## Hg2ZnS2Se (P3m1)
hybrid DFT (HSE06) results
calculated E_g: 0.44 eV

## Ga3P2As (100) (Imm2), 5.8 Å film
DFT-PBEsol results
E_vac − E_VBM: 5.26 eV

## MoTiNH (R3m)
DFT (LDA) results
remark: doubtful: it includes the strain energy of another functional's geometry
ΔE_f: -1.02 eV/atom

## hexagonal Gd2O3 (0001) (P-3m1), 11.7 Å film
DFT-PBEsol results
calculated E_g: 2.99 eV
experimental value: bulk Gd2O3 (cubic, Ia-3): band gap = 5.4 eV

## Mn2BaP2 (I4/mmm)
DFT-PBE results
total magnetic moment per atom: 0.59 μB/atom

## BiNaO2 (P21/m)
SevenNet-0 (machine-learned potential) results
ΔE_f: -1.30 eV/atom

## SnHfSe2S2, 2D sheet
DFT-PBE results
alloy formation energy referenced to the corresponding HfSnS4 and HfSnSe4 sheets: 3.685 meV per atom

## pyrochlore La2Ti2O7 (Fd-3m), neutral Li interstitial, 44-atom cell
DFT-PBEsol results
remark: doubtful: the moment doesn't fit the electron count, so bands are partly filled on this k-mesh
cell spin magnetic moment: 0.801 μB
maximum local spin moment: 0.101 μB

## WCu2P2Cl2, 2D sheet
DFT (r2SCAN) results
remark: doubtful
E_vac − E_CBM: 3.67 eV

## AlInScN3 (Cm)
MACE-MPA-0 (machine-learned potential) results
cell volume per atom: 13.6 Å³ per atom

## In2RbCsBr3F3 (R3m)
DFT (LDA) results
ρ_calc: 4.840 g/cm3
⟨d_NN⟩: 2.520 Å
lattice parameter a: 7.241 Å
unit-cell parameter c: 16.88 Å
average nearest-neighbor distance around Cs (CN = 3): 2.936 Å
average nearest-neighbor distance around Rb (CN = 3): 3.476 Å

## ordered K0.5Na2.5Sb (P3m1)
DFT (r2SCAN) results
ρ_calc: 2.638 g/cm3
⟨d_NN⟩: 3.162 Å
lattice parameter a: 5.394 Å
unit-cell parameter c: 9.933 Å
average nearest-neighbor distance around Na (CN = 9): 3.419 Å
average nearest-neighbor distance around K (CN = 9): 3.556 Å

## ordered AlTe0.5Se0.5 (R3m), 2D sheet, 1 layer
r2SCAN+rVV10 results
remark: doubtful
E_vac − E_CBM: 3.60 eV

## CoFe4, slab model of the (100) surface, about 11 Å thick ({211} on the underlying cubic axes), with Mn for the outermost Fe
DFT-PBE results
vacuum work function: 4.09 eV

## diamond cubic Si (111), 9.5 Å film, hydrogen-capped
DFT-PBE results
surface formation energy with respect to the bulk and H2 molecules: 0.115 J m-2

## In3Lu (Pm-3m)
PBE+D3 results
remark: doubtful
Fermi velocity averaged over the Fermi surface: 7.129 10⁵ m/s